{"formula": "MnCr3Se8", "sg": "R-3m", "xc": "r²SCAN+rVV10", "shear modulus [GPa]": 15.5, "Young's modulus [GPa]": 41.4, "Poisson ratio": 0.34, "density [g/cm³]": 5.56, "hydrostatic bulk modulus [GPa]": 40.6, "universal anisotropy index": 4.0}
{"formula": "triclinic C7H14N2O4", "sg": "P-1", "xc": "r²SCAN+rVV10", "shear modulus [GPa]": 6.0, "Young's modulus [GPa]": 16.1, "Poisson ratio": 0.34, "density [g/cm³]": 1.42, "hydrostatic bulk modulus [GPa]": 15.0, "universal anisotropy index": 1.8}
{"formula": "tetragonal Rh5Mg2GeB2", "sg": "P4/mbm", "xc": "r2SCAN", "shear modulus [GPa]": 99.0, "Young's modulus [GPa]": 256, "Poisson ratio": 0.29, "density [g/cm³]": 8.62, "hydrostatic bulk modulus [GPa]": 207, "universal anisotropy index": 0.15}
{"formula": "monoclinic Zn2CuLa2", "sg": "C2/m", "xc": "r2SCAN", "shear modulus [GPa]": 16.9, "Young's modulus [GPa]": 45.7, "Poisson ratio": 0.35, "density [g/cm³]": 6.77, "hydrostatic bulk modulus [GPa]": 51.6, "universal anisotropy index": 0.99}
{"formula": "orthorhombic Rh2VTi3", "sg": "Cmmm", "xc": "r2SCAN", "shear modulus [GPa]": 76.3, "Young's modulus [GPa]": 201, "Poisson ratio": 0.31, "density [g/cm³]": 7.54, "hydrostatic bulk modulus [GPa]": 180, "universal anisotropy index": 0.19}
{"formula": "CaYMg6", "sg": "Amm2", "xc": "r2SCAN", "shear modulus [GPa]": 11.4, "Young's modulus [GPa]": 30.9, "Poisson ratio": 0.36, "density [g/cm³]": 2.20, "hydrostatic bulk modulus [GPa]": 36.5, "universal anisotropy index": 13}
{"formula": "monoclinic SnZn2Sr2", "sg": "C2/m", "xc": "r2SCAN", "shear modulus [GPa]": 24.3, "Young's modulus [GPa]": 59.4, "Poisson ratio": 0.22, "density [g/cm³]": 4.96, "hydrostatic bulk modulus [GPa]": 35.2, "universal anisotropy index": 0.25}
{"formula": "orthorhombic In3Y2", "sg": "Fdd2", "xc": "r2SCAN", "shear modulus [GPa]": 34.4, "Young's modulus [GPa]": 87.7, "Poisson ratio": 0.27, "density [g/cm³]": 6.63, "hydrostatic bulk modulus [GPa]": 64.5, "universal anisotropy index": 0.21}